First-principles data

short-circuited RuO2(101)/GaN(0001)/RuO2(101) capacitor with a wurtzite film and O-terminated electrodes, tFE = 8 cation layers, rutile RuO2 strained to the FE lattice, monodomain by LDA on r2SCAN+rVV10 geometries (remark: the same calculation in HSE06 missed its lab check; the electrode is strained by up to 5.2%; an electrode reconstructed; an interface reacted; in GaN, electron barriers came out too high and hole barriers too low) => electron barrier height for polarization directed away from the interface 1.39 eV, electron Schottky barrier height with polarization pointing toward the interface 0.67 eV, p-type Schottky barrier with polarisation pointing away from the interface 0.61 eV, φBp at the interface where P points from the film into the electrode 1.33 eV
a-InGaZnO (In:Ga:Zn = 2:1:2), O atom (neighbours Ga at 1.95 Å (which has 4 O), Zn at 2.09 Å (4 O), In at 2.13 Å (5 O), In at 2.28 Å (6 O); 2.47 Å from the defect) at an O vacancy (charge +2; the missing O was bonded to 3 In; nearest metals In at 2.2 Å, In at 2.9 Å, In at 3.0 Å, Zn at 3.1 Å and Ga at 3.6 Å) by r2SCAN with half a core hole (remark: such values missed their lab check; a learned potential made the glass) => O K-edge XAS onset shift vs. the same atom in the defect-free structure -0.26 eV, O K-edge XAS centroid shift vs. the same atom in the defect-free structure -0.18 eV